With mBEEF, we obtain for NbZn (space group P4/nmm, #129) a N(E) within ~0.4 eV of E_F of 0.799 states/eV per atom.
Calculations on the (110) surface of IrCoGa2 (space group P4/mmm) (8.3 Å film) with DFT (LDA) yield a workfunction of 5.12 eV.
With DFT-r2SCAN, we obtain for a neutral Al-on-Mn antisite in MnAu2Al (space group P63/mmc) (32-atom cell) a mean radial displacement of the defect's first coordination shell (positive outward) of -0.027 Å and a max. displacement of host atoms of 0.080 Å.
Calculations on the (010) surface of Mg₂Pt₃Pd₈ (space group P1̄, #2) (5.9 Å thick) with rev-vdW-DF2 yield a workfunction of 4.48 eV.
With DFT (LDA), we obtain for Cd2HgSSe2 (space group P3m1) a formation enthalpy of -0.45 eV/atom.
With DFT-PBEsol, we obtain for the (10-10) surface of Y2ZrIr3 (space group P63/mmc) (14.6 Å film) a N(E) within ~0.2 eV of E_F of 0.603 states/eV per atom.
Calculations on the (010) surface of KGeF₂Cl (space group P2₁/m, #11) (11.7 Å thick) with DFT-PBEsol yield a surface energy σ of 0.14 J m-2.
With r2SCAN+rVV10, we obtain for ordered Hf₀.₂Ti₀.₈Zn (space group P4/mmm, #123) a V/N of 15.5 Å3/atom.
Calculations on a neutral Pb-site vacancy (VPb) in PbSnS₂ (space group P3m1, #156) (supercell size: 36 atoms) with rev-vdW-DF2 yield a N(E) within ~0.4 eV of E_F of 0.293 states/eV per atom.
With DFT-PBEsol, we obtain for the (001) surface of YScIr (space group Pnma, #62) (8.6 Å thick) a N(E) within ~0.2 eV of E_F of 0.880 states/eV per atom.
Calculations on a neutral Mg-site vacancy (VMg) (site 4 of 5) in Mg₁₂RhIn₃ (space group P4/mmm, #123) (supercell size: 32 atoms) with r2SCAN+D3(BJ) yield a N(E) within ~0.4 eV of E_F of 0.413 states/eV per atom.
Calculations on a neutral P-site vacancy (VP) (site 1 of 2) in Y₈P₃S₄ (space group C2/m, #12) (supercell size: 30 atoms) with DFT-HSE06 yield a N(E) within ~0.4 eV of E_F of 0.352 states/eV per atom.
With DFT (LDA), we obtain for Zr₆PTe₂₉ (space group Amm2, #38) a theoretical HOMO-LUMO gap of 0.000 eV.
Calculations on ordered HfTa₀.₅Nb₀.₅N (space group P4mm, #99) with DFT-HSE06 yield a N(E) within ~0.4 eV of E_F of 0.338 states/eV per atom and a mixing energy relative to HfNbN and HfTaN in the P4/nmm structure of -1.843 meV per atom.
With HSE06+D3(BJ), we obtain for ordered PtSe₁.₅S₀.₅ (space group P3̄m1, #164) (remark: doubtful: it includes the strain energy of another functional's geometry) a mixing energy relative to PtSe₂ and PtS₂ in the P3̄m1 structure of 7.513 meV per atom.
Calculations on the (112̄0) surface of Rb₂KAs (space group P6₃/mmc, #194) (14.6 Å thick) with HSE12s yield an ionisation energy of 2.55 eV.
With BEEF-vdW, we obtain for a neutral Ca-site vacancy (VCa) in Sr₂CaAg₂ (space group P4/mbm, #127) (30-atom supercell, elemental reference states) (remark: doubtful: it includes the strain energy of another functional's geometry) an energy of formation of 0.79 eV.
Calculations on CoPd₂Sb₈ (space group P1̄, #2) with DFT-r2SCAN yield a formation enthalpy of -0.08 eV/atom.
Calculations on the (100) surface of marcasite-type NiSe2 (space group Pnnm) (7.3 Å film) with DFT-PBEsol yield a N(E) within ~0.2 eV of E_F of 0.764 states/eV per atom.
With HSE06+D3, we obtain for a 2D form of ZrPt₂S₂Se₄ (space group Cm, #8) (1 monolayer) a theoretical minimum direct band gap of 1.822 eV.
Calculations on a neutral Ga-site vacancy (VGa) (site 2 of 2) in CdGa₄O₇ (space group C2/c, #15) (24-atom supercell, elemental reference states) with SevenNet-l3i5+D3(BJ) (machine-learned potential) yield an energy of formation of 9.70 eV.
Calculations on substitutional Ta on the W site (TaW) in W₄MoO₁₂ (space group I4/mmm, #139) (site fraction 1/8) with DFT-r2SCAN (remark: doubtful) yield a M_tot per cell of 4.131 Bohr magnetons.
With HISS, we obtain for Pb₃Sn₂SeTe₄ (space group I4/mmm, #139) a theoretical minimum direct band gap of 0.440 eV.
Calculations on a neutral N vacancy (next to 2 B) in Al2B4N3P3 (space group C222) (48-atom cell) with TASK yield a theoretical widest band gap in the vicinity of the Fermi level of 0.883 eV and a theoretical HOMO-LUMO gap of 0.000 eV.